Calculated properties

Q: What does rev-vdW-DF2//r²SCAN+rVV10 give for the reaction MoO2Cl2 → MoO2Cl* + Cl* at a full inhibitor layer of (dimethylamino)trimethylsilane (bound by SiMe3(NMe2) + H* → SiC3H9* + C2H7N; 2.5 per nm²) on amorphous HfO2 with 6.7 OH per nm² (1.19 nm² cell) (remark: not checked against measurements; in the adsorbed product the ligand only bridges to the surface; one patch of a glass that a learned potential made)?
A: The ΔE_r for forming the adsorbed products from the non-interacting reactants is -0.12 eV.

Q: What does rev-vdW-DF2 give for *AlBr → *Al + *Br on the mixed Al/Sc-terminated Al3Sc(111) surface (remark: this method puts whole depositions too far uphill)?
A: The surface reaction energy ΔE, each adsorbate in its own cell is -0.16 eV.

Task: estimate the r²SCAN+rVV10//rev-vdW-DF2 result for SiHBr* → SiH* + Br* on the Mo/Si-terminated (110) surface of tetragonal MoSi2 (remark: not checked against measurements).
Answer: surface reaction energy ΔE, each adsorbate in its own cell -0.41 eV

Q: What does optB88-vdW//rev-vdW-DF2 give for TiF* dissociation to Ti* + F* over the Si-terminated C54-TiSi2(111) slab (remark: this method puts whole depositions too far uphill)?
A: The surface reaction energy ΔE, each adsorbate in its own cell is 1.01 eV.